Computed values

CdZnGe2Bi4 [I-4], -4.5% (001) biaxial strain | r2SCAN | a 6.178 Å | unit-cell parameter c 13.38 Å | ρ_calc 7.538 g cm⁻³ | mean distance to the closest neighbouring atom 2.720 Å | shortest Bi nearest-neighbour distance 2.689 Å | distance from bismuth to the furthest atom in its first coordination sphere 2.829 Å
Cd3HgS3Te [Cm] | PBEsol | formation energy -0.5 eV/atom
Pt2SSe [P-4m2], [110] axis strained by -3%, remaining dimensions unchanged | r2SCANh | calculated smallest direct gap 1.286 eV
AgSeF6 [Fm-3m], fixed AgTeF6 cell | LDA | lowest zone-centre optic mode frequency (negative when imaginary) 73.13 cm⁻¹